Simulation summary

Q: What does r2SCAN, of the electrons alone, at long wavelengths give for Ti7Sn3O20 (space group Cmmm)?
A: The n_max − n_min is 0.180 and the refractive index (RI) is 2.436.

Task: estimate the r2SCAN result for Ni2MnSi (space group Fm-3m).
Answer: volumetric mass density 7.33 g/cm³, signed distance to the hull of all other phases (positive above) 75 meV atom⁻¹, cohesive energy 4.74 eV atom⁻¹ and density of states at the Fermi level 0.50 per eV per atom

Q: What does r2SCAN+rVV10 give for LiAsF6·H2O (space group Imma)?
A: The net magnetization is 0.00 μB per atom.

Q: What does r2SCAN+U give for CuMg30MnO32 (space group P4/mmm)?
A: The shear modulus is 121 GPa and the E-modulus is 293 GPa.